Within DFT-r2SCAN, Mg3Pt12Cu [P4/mmm] is found to have a reflectance at 450 nm of 63 %, a reflectance at 550 nm of 66 %, a reflectance at 633 nm of 69 % and a reflectance at 650 nm of 70 %.
Ti2Ir5Pt [Pbam] was studied in DFT-r2SCAN, where its reflectance at 450 nm equals 65 %, its reflectance at 550 nm equals 62 %, its reflectance at 633 nm equals 60 % and its reflectance at 650 nm equals 59 %.